Calculated properties

We ran HSE06 on the H_i-H_i associate in HfZrO4 (hafnium zirconate) (Pc) (polar orthorhombic phase, Hf and Zr in alternate (001) planes, charge -1, spin 1/2, about C1 symmetry, nucleus: Zr with 1 H at 2.10 Å and 7 O at 2.10 to 2.37 Å, with the most spin) (remark: not checked against measurements; this charge is never the stable one) and found that its ⁹¹Zr quadrupole coupling constant CQ is 29.8 MHz and its asymmetry of the EFG tensor is 0.72.